| Compound | Symmetry | Case | Theory | Remark | Result |
|---|---|---|---|---|---|
| La4SbP2Se | #10 | neutral Se_P (site 1 of 2), 32-atom supercell, elemental reference states | PET-OMAD-S (machine-learned potential) | - | formation energy -1.14 eV |
| V5Cr4 | #139 | (110) face, d_slab = 18.4 Å | r2SCAN meta-GGA | - | mean distance to the nearest neighbour 2.463 Å; distance between the film's outermost nuclei 16.32 Å; shortest distance between two atoms 2.436 Å |
| Cu2HfAs2 | P-3m1 | Si substituting for As, 1 in 18 | r2SCAN meta-GGA | - | lattice constant a 3.920 Å; lattice constant c 6.341 Å; mean distance from the doped site to its 7 nearest neighbours 2.468 Å; change in volume per atom -0.354 % |
| TaMo6 | #148 | - | PET-OMat-S (machine-learned potential) | - | volume 16.1 Å³ per atom |
| Ba2PN3 | #63 | (110) face, d_slab = 16.4 Å | vdW-DF-cx | - | electron affinity 1.87 eV |
| perovskite KNiF3 | Pm-3m | Al substituting for Ni, 1 in 6 | DFT (PBEsol) | - | substitution energy -5.33 eV |
| WRu3Al2 | #123 | - | PET-OMat-S (machine-learned potential) | - | shear modulus (Hill average) 100.3 GPa; Young's modulus (Hill average) 261.2 GPa; elastic constant C11 308.0 GPa; elastic constant C12 153.9 GPa; elastic constant C13 182.0 GPa; elastic constant C33 334.9 GPa |
| Pd2Au2Al | #139 | (001) face, d_slab = 9.0 Å | mBEEF | - | work function 5.13 eV |
| Hf5ZrVN7 | #160 | O_N (site 6 of 7), doped with 4.76% oxygen | HSE06 hybrid DFT | - | net spin moment of the cell 7.167 μB; largest spin moment on one atom 2.077 μB |
| Ni6InSn | #123 | - | DFT (PBEsol) | - | density of states within about 0.4 eV of the Fermi level 1.087 states/eV per atom; spin polarisation near the Fermi level -15.06 %; largest spin moment on one atom 0.156 μB |
| Pd4AuIn | #12 | (100) face, d_slab = 16.8 Å | HISS | - | work function 4.41 eV |
| La2AuGe | - | (110)-oriented slab, film thickness ~10 Å, plane indexed on the ordered lattice, Ce replacing the outermost La atoms | DFT (PBEsol) | - | mean distance to the nearest neighbour 3.036 Å; height between the outermost atoms 7.848 Å; distance from a replaced site to the nearest atom of the rest of the film 2.929 Å |
| BaZnCr2O8 | R-3 | neutral O vacancy (2-fold site), 36-atom cell | HSE06 hybrid DFT | - | calculated widest gap near the Fermi level 2.219 eV; calculated gap between filled and empty levels 2.219 eV; net spin moment of the cell 2 μB; largest spin moment on one atom 1.632 μB |
| In4Ga2Te3Se3 | #8 | - | HISS | - | calculated smallest direct gap 1.231 eV |
| Rb2TeO2F4 | #87 | (101) face, d_slab = 5.1 Å | DFT (PBEsol) | - | electron affinity 2.85 eV |
| BaAu2SiSe4 | #23 | neutral V_Se, 32-atom supercell, elemental reference states | DFT (PBEsol) | - | formation energy 1.32 eV |
| Ca3Al2As4 | #15 | In_Al, 1 of 8 replaced | r2SCAN0 | - | calculated widest gap near the Fermi level 2.590 eV; calculated gap between filled and empty levels 2.590 eV |
| V2CrCo | #123 | Cu_Co, 1 of 8 replaced | DFT (PBEsol) | - | substitution energy 0.82 eV |
| Zr3GeO8 | #121 | Ir_Ge, 1 of 4 replaced | r2SCAN+D3(BJ) | - | substitution energy 5.53 eV |
| clinopyroxene cobalt metagermanate | - | (001) face, d_slab = 9.9 Å | GAM | - | magnetic moment 0.60 μB per atom |
| Pb6S2SeTe3 | #12 | (010) face, d_slab = 19.7 Å | HSE06 hybrid DFT | - | calculated smallest direct gap 0.896 eV |
| RbScTe2 | P63/mmc | - | r2SCAN+D3(BJ) | - | calculated band gap 1.16 eV |
| Y4N3 | I4/mmm | (100) surface, 12.2 Å film | r2SCAN meta-GGA | - | surface energy 1.03 J/m² |
| 12H-cadmium iodide | #164 | freestanding sheet, 1 layer thick | r2SCAN+D4 | doubtful: it includes the strain energy of another functional's geometry | formation energy -0.89 eV per atom |